DFT results

compound  space group  system  expt.  theory  remark  result
AgAlSnTe4  I-4  -  -  HSE06+D3  -  net moment 0.00 μB per atom
HgZn3Te4  I-42m  -  -  r²SCAN+rVV10  -  energy of formation -0.44 eV per atom
CdInAsS  R3m  -  -  r²SCAN  -  volume 27.0 Å³ per atom
Co2SiO4  Pnma  -  -  r²SCAN  the magnetic order is undecided  net moment 0.00 μB per atom
Ga₈Sb₇N  F-43m  -  -  r²SCAN  -  density 5.64 g/cm³; energy above competing phases 201 meV/atom; cohesive energy 2.92 eV/atom; states at Fermi level 0.23 per eV per atom
BaB₂Se₆  Cmce  -  -  r²SCAN+rVV10  -  elongation of the equilibrium shape 1.23; flatness of the equilibrium shape 2.392; share of the equilibrium shape on its main form of face 57 %; mean surface energy of the equilibrium shape 0.28 J/m²; formation energy of a 5 nm particle -0.627 eV per atom; sphericity of the equilibrium shape 0.76
Hg2BeTe3  Cmc21  -  -  HSE06 with spin-orbit coupling where it matters, at 300 K  -  density-of-states mass of the holes in HSE06 0.33 mₑ
zinc beryllium selenide ZnBe₂Se₃  Cc  -  -  an optimally tuned hybrid (PBE-based)  -  tuned share of exact exchange at short range 36.4 %; spread of the Wannier function that it's tuned on 2.57 Å²
rubidium calcium fluoride Rb₃Ca₂F₇  P4₂/mnm  -  -  DD-r²SCANH with spin-orbit coupling  -  computed band gap 11.87 eV
CuInGeTe₄  I-4  -  -  r²SCAN+rVV10  -  volume 31.4 Å³ per atom
face-centered cubic iridium  -  -  -  r²SCAN  -  mean energy of a set of vacancies 1.65 eV
Tl₃(CO₃)F  P6₃/m  -  -  r²SCAN+rVV10  -  net moment 0.00 μB per atom
rock-salt chromium nitride  Fm-3m  B interstitial  -  r²SCAN  -  binding energy of one added B atom -4.06 eV; volume that one added B atom takes up 8.7 Å³; change of the cell's net moment with one B atom added 1.12 μB
(1 1 0) intermetallic DyPdCu₄ surface  F-43m  -  -  r²SCAN  -  surface energy 1.66 J/m²
(0 0 1) stannite Cu₂HgSiTe₄ surface  I-42m  -  -  r²SCAN+rVV10  may be polar  surface energy 0.92 J/m²
praseodymium magnesium silicide PrMg₆Si₂  P4/mmm  -  -  r²SCAN  -  bulk modulus 55 GPa
Na3Fe3TiO8  P2/m  -  -  r²SCAN+U  -  net moment 0.00 μB per atom
calcium tungsten nitride Ca₂W₂N₅  C2/m  -  -  r²SCAN  -  energy of formation -0.94 eV per atom
1T-platinum disulfide  P-3m1  -  density 7.85 g/cm³ (hexagonal, 298 K)  rev-vdW-DF2  -  density 7.86 g/cm³; energy above competing phases -103 meV/atom
Ag4AuZn4  I4/mmm  -  -  r²SCAN  -  bulk modulus 110 GPa
Zn2SiO4  R-3  Sc on Si's site  -  r²SCAN, against HSE06's band edges  -  defect's acceptor level, above the valence-band top 1.89 eV; defect's deepest level, from the nearer band edge 1.89 eV; peak of the defect's emission 1.94 eV; defect's classical barrier to capture 0.93 eV
(3 0 1) CuSbTe surface  Pnma  -  -  r²SCAN  -  surface energy 0.34 J/m²
intermetallic Mg₄Zr  I4/mmm  -  -  r²SCAN  -  bulk modulus 50 GPa
Hf₃₆Al₁₈N₁₈S  Amm2  ISPIN = 1  -  r²SCAN  -  density 10.60 g/cm³; cohesive energy 6.39 eV/atom; states at Fermi level 0.286 per eV per atom
ferroelectric lithium niobate  R3c  -  -  r²SCAN  -  depth of the self-trapped electron's level 0.99 eV; electron self-trapping energy 0.37 eV; depth of the level of an electron self-trapped on Nb 0.99 eV
rubidium silver lutetium fluoride Rb₂AgLuF₆  I4/m  -  -  HSE06  -  computed least direct gap 5.19 eV; computed band gap with spin-orbit coupling 4.86 eV
NaGaO2  R-3m  -  -  r²SCAN+rVV10  -  shear modulus 88 GPa; Young's modulus 218 GPa
rhombohedral perovskite BiAlO₃  -  -  -  r²SCAN  -  energy of formation -2.27 eV per atom
barium niobium oxide Ba₅Nb₂O₁₀  Cmc2₁  (0 0 1) face  -  r²SCAN  -  surface energy 0.58 J/m²
(3 0 -1) Lu₁₁HfSb₃SiO₂₈ surface  C2/m  -  -  r²SCAN  -  ionization potential 6.01 eV
intermetallic Mn₂Co  I4/mmm  -  -  r²SCAN  -  largest atomic moment 3.40 μB; magnetisation 0.00 T; size of the spin polarisation at Fermi level 0.00 %; lead of parallel spins over the best other order -183 meV per magnetic atom
intermetallic Fe₅Ni₃  P4/mmm  -  Fe0.625Ni0.375 (alloy): saturation moment per atom 1.914 μB (2 K, mean moment, mainly fcc)  r²SCAN  -  largest atomic moment 2.95 μB; magnetisation 2.06 T; size of the spin polarisation at Fermi level 58 %; lead of parallel spins over the best other order 29 meV per magnetic atom